CaI2 (P-3m1) was studied in MPB, on r2SCAN with the gap of HSE06, where its smallest distance between the centers of two waveguides for 1310 nm light equals 2232 nm.
Rh6YP4 (P-6) was studied in r2SCAN, where its cell volume per atom equals 14.3 Å^3/atom.
Within r2SCAN, Ge2TeS2 (Cc) is found to have an electronic contribution to the dielectric constant of 6.39.
V2AlC MAX phase (P63/mmc) was studied in r2SCAN, where its width of the photon-energy interval showing hyperbolic behaviour equals 0.00 eV, its C* value in CIELAB colour space equals 5, its CIELAB lightness equals 73, its color coordinate a* equals -3, its CIELAB b* equals -4 and its plasma energy (minimum over polarisation directions) equals 2.21 eV.
Within r2SCAN, Co2FeGa (Fm-3m) is found to have a compression modulus of 203 GPa.
Within r2SCAN, Re7B3 (P63mc) is found to have a shear modulus of 155 GPa and a Young's modulus of 410 GPa.
Bi2Ga2Sc5 (Cmce) was studied in PBEsol, where its mass per unit volume equals 6.48 g/cc, its energy above the lowest-energy combination of other phases equals -40 meV atom⁻¹ and its density of states at the Fermi energy equals 0.75 per eV per atom.
Within r2SCAN, Dy3GaS6 (Cmc21) is found to have a cell volume per atom of 22.8 Å^3/atom.
SnPb7Te8 (Fm-3m) was studied in r2SCAN+rVV10, where its compression modulus equals 45 GPa.
Within HSE06, In2PbO5 (Pnma) is found to have a theoretical lowest direct bandgap of 1.42 eV and a theoretical band gap including spin-orbit coupling of 1.43 eV.
SnCd2GeN4 (Pmn2_1) was studied in r2SCAN, where its compression modulus equals 145 GPa.
SnMg3O (Pm-3m) was studied in r2SCAN, where its magnetic moment equals 0.00 μB/atom.